r²SCAN on HSE06 geometries gives Sn(C)–Mg(C) in diamond (carbon) (charge +1, spin 1/2, about Cs symmetry, nucleus: C with 4 C at 1.52 to 1.55 Å, 4.76 Å from the atom with the most spin, mean of 2 alike) (remark: in a test radical the isotropic part was over 25% off the all-electron value) an isotropic ¹³C hyperfine coupling a of 6.83 MHz and an axial ¹³C hyperfine coupling b (A∥ = a + 2b) of 1.91 MHz. RPBE//r²SCAN+rVV10 predicts that the reaction NH2* + H2O2 → OOH* + NH3 (surface group's replacement) on amorphous Si3N4 with 4.3 NH2 and 4.3 NH per nm² (A_cell = 1.16 nm²) (remark: not checked against measurements; its edge-sharing tetrahedra may be unusually reactive; one patch of a glass that a learned potential made) has an activation barrier (from the adsorbed state) of 1.23 eV, a transition-state energy (relative to the separated reactants) of 0.93 eV and a reverse barrier (from the adsorbed products) of 1.22 eV. r²SCAN+rVV10//rev-vdW-DF2 gives CH2CCH2 adsorbed on the Si-terminated NiSi2(111) surface precovered with 2.6 Si atoms/nm² (slab cell with a surface area of 1.15 nm²) (remark: the same calculation in rev-vdW-DF2 missed its lab check on clean surfaces; the surface itself rearranges) an adsorption energy (negative if bound) of -2.44 eV and a change in adsorption energy from the clean surface (positive if weaker) of -0.12 eV. PW6B95-D3(BJ)//ωB97X-D3(BJ) gives the reactant complex of the gas-phase oxidative addition Rh(EtCp)(CO) + H2O → RhH(EtCp)(OH)(CO) (singlet) (remark: not checked against measurements) an enthalpy at 298 K relative to the separated reactants of -65.2 kJ/mol. transition-state theory on RPBE with r²SCAN+rVV10's prefactor gives a single Zn adatom at an A step (with a square microfacet) of Ir(111) (remark: the same calculation in r2SCAN+rVV10 missed its lab check on barriers) a rate per path of hopping along the step's foot (25 °C) of 6000 s⁻¹, a rate per path of hopping along the step's foot (100 °C) of 380000 s⁻¹, a rate per path of hopping along the step's foot (250 °C) of 4.2e+07 s⁻¹ and a rate per path of hopping along the step's foot (400 °C) of 5.8e+08 s⁻¹. r²SCAN+rVV10 gives a freestanding HfO2 membrane with (001) faces and 6 cation layers, derived from the polar oIII polymorph (Pca2_1) (polar c axis, 1 H2O adsorbed on each surface per 26 Å² cell, surfaces labeled by the as-cut polarization) (remark: not checked against measurements; the film left that phase as it relaxed, and what it became depends on the search) an excess stress per face along the cell's 5.01 Å edge (positive if tensile) of -3.47 N/m, an excess stress per face perpendicular to the cell's 5.01 Å edge (positive if tensile) of 3.21 N/m and a magnitude of the shear excess stress per face along the cell's 5.01 Å edge of 0.98 N/m. HSE06 on r²SCAN geometries gives an O atom (bonded to 1 In, 2 Ga and 1 Zn; 3.57 Å from the defect) at interstitial H (charge +1; as a hydroxyl; nearest metals Ga at 2.4 Å, Ga at 2.6 Å, Ga at 2.8 Å, In at 3.1 Å and Zn at 3.1 Å) in amorphous mixed oxide of indium, gallium and zinc in the atomic proportions 2:1:1 (remark: such values missed their lab check; a learned potential made the glass) a quadrupole coupling C_Q of ¹⁷O of 4.49 MHz. r²SCAN+rVV10 predicts that the reaction Al* + 3 F* + Hacnac(g) → AlF2(acnac)(g) + HF(g) (acnac = 4-iminopent-2-en-2-olate) at the added Al atom (originally bonded to 5 F) on α-AlF3(01-12) with one added AlF3 unit (1.92 nm² cell) (remark: this method missed its lab check on which materials etch) has an overall reaction energy per atom removed of 2.43 eV. PBEsol ΔSCF on r²SCAN+rVV10 geometries predicts that a C atom (in C2H6N; bonded to 3 H and N; one of 2 alike) of reacted Ta(NMe2)5 (split into C8H24N4Ta (on Ge) and C2H6N (on Ge)) on clean Ge(100)-p(2×2) with buckled dimers (surface concentration Γ = 0.78 nm⁻²) (remark: its lab check passed, but had no case like this; other products may be lower) has a core-level C 1s binding energy (from the vacuum level of the adsorbate-free surface, calibrated to one measured line) of 289.88 eV. HSE06 on r²SCAN geometries predicts that a Ga atom (bonded to 4 O; 2.80 Å from the defect) at interstitial H (charge +1; as a hydroxyl; nearest metals Zn at 2.3 Å, Zn at 2.4 Å, Ga at 2.8 Å, Zn at 3.1 Å and Ga at 3.2 Å) in amorphous mixed oxide of indium, gallium and zinc in the atomic proportions 1:1:2 (remark: such values missed their lab check; a learned potential made the glass; the sign means little, as η is near 1) has a quadrupole coupling C_Q of ⁷¹Ga of 12.1 MHz. HSE06 gives oxygen vacancy with incorporated hydrogen near the interface between amorphous La2O3 and the amorphous SiO2 beneath it (1.6 Å into the a-SiO2 from interface 1) (remark: one site in one model; the defect moves or rebonds away from this site; the passivant doesn't stay bonded at the defect; an unsure charge correction; its depth differs with its charge; not checked against measurements) a binding energy (positive if bound) relative to interstitial H 3.5 Å into the amorphous SiO2 (Fermi level at the VBM of amorphous La2O3) of 0.88 eV. PBEsol (partly with r²SCAN force constants) + T-matrix and Boltzmann transport gives Ti(C) in 3C-carborundum (q = +1, S = 1/2, Ti displaced into an interstitial-vacancy-like configuration, defect density 1e20 cm⁻³, without electron-phonon scattering) (remark: the same calculation in r2SCAN missed its lab check on dopants that give free carriers; leaves out scattering by the defect's spin or reorientation; from a small supercell, whose images affect the defect strongly; sensitive to a small gap between the defect's levels) a mean phonon-defect scattering rate from the mass change alone (2 THz) of 0.13 ns⁻¹, a mean phonon-defect scattering rate from the mass change alone (3 THz) of 0.82 ns⁻¹, a mean phonon-defect scattering rate from the mass change alone (4 THz) of 3.4 ns⁻¹, a mean phonon-defect scattering rate from the mass change alone (6 THz) of 42 ns⁻¹, a mean phonon-defect scattering rate from the mass change alone (8 THz) of 84 ns⁻¹ and a mean phonon-defect scattering rate from the mass change alone (12 THz) of 38 ns⁻¹.